Calculated properties

Task: estimate the r2SCAN result for a neutral antimony-on-silver antisite (Sb_Ag) in AgIn3Sb2Te2 [P-4m2] (supercell size: 32 atoms).
Answer: theoretical widest gap near the Fermi level 0.283 eV and theoretical gap between filled and empty levels 0.000 eV

Q: What does PBEsol+D3(BJ) give for In substituting for Sn in Na2ZnSn2S6 [Fdd2] (1 in 8) (remark: doubtful: it includes the strain energy of another functional's geometry)?
A: The substitution energy is 1.02 eV.

Task: estimate the CHGNet 0.3.0 (machine-learned potential) result for the (100) surface of RuCo2Ni3Al6 [P2/m] (12.1 Å film).
Answer: surface energy 1.17 J/m2

Q: What does rVV10 give for an ultrathin sheet of HgPF6Br [P1] (2 ML) (remark: doubtful)?
A: The electron affinity is 9.85 eV.

Task: estimate the r2SCAN result for the (110) surface of CaLaInGa [F-43m] (t_film = 10.7 Å) (remark: doubtful).
Answer: density of states within about 0.2 eV of the Fermi level 0.640 states/eV per atom

Task: estimate the optPBE-vdW result for YMnCo4 [F-43m].
Answer: density of states within about 0.4 eV of the Fermi level 1.101 states/eV per atom, spin polarisation near the Fermi level -61.95 % and largest spin moment on one atom 3.651 μB

Task: estimate the r2SCAN result for an ultrathin sheet of Cu2Sb2Se5.
Answer: lattice constant a 3.967 Å, lattice constant b 6.473 Å and height between the outermost atoms 6.047 Å

Task: estimate the HSE12 result for TiNbGe [P4/nmm].
Answer: density of states within about 0.4 eV of the Fermi level 0.454 states/eV per atom

Task: estimate the r2SCAN result for a neutral silicon-on-molybdenum antisite (Si_Mo) in MoSi [P4/nmm] (supercell size: 32 atoms).
Answer: density of states within about 0.4 eV of the Fermi level 0.345 states/eV per atom

Q: What does r2SCAN give for Pt5Ag [Cmmm]?
A: The volume is 15.5 Å³/atom.

Task: estimate the r2SCAN result for the (001) surface of Mg4Sn3 [Immm] (t_film = 11.3 Å).
Answer: work function 3.45 eV

Task: estimate the HSE06 result for a neutral arsenic-on-gallium antisite (As_Ga) (site 2 of 3) in InGa3Al4As8 [Pm] (supercell size: 32 atoms).
Answer: theoretical widest gap near the Fermi level 0.206 eV and theoretical gap between filled and empty levels 0.206 eV

Q: What does HSE06 give for CdAl4Sb3AsSe [Pm] (remark: doubtful: it includes the strain energy of another functional's geometry)?
A: The formation energy is -0.44 eV/atom.

Task: estimate the PBEsol result for the (10-10) surface of Ca3Zn2Ga [P-3m1] (t_film = 13.3 Å).
Answer: surface energy 0.91 J/m2

Task: estimate the LDA result for a niobium atom occupying a scandium lattice site (Nb_Sc) in scheelite-type ScVO4 [I4_1/a] (on 1 of 8 sublattice sites) (remark: doubtful: it includes the strain energy of another functional's geometry).
Answer: substitution energy 3.12 eV

Q: What does HSE06 give for the (101) surface of BaTiPt [P4/nmm] (t_film = 11.6 Å)?
A: The work function is 2.95 eV.